Zr2MnIr2NiAl2 [P-4m2, tetragonal] by PBEsol+SOC => near-Fermi-level density of states (DOS, window half-width ≈ 0.2 eV) 0.519 states/eV per atom
MgRuGa [Cmcm, orthorhombic] by PBEsol => near-Fermi-level density of states (DOS, window half-width ≈ 0.2 eV) 0.464 states/eV per atom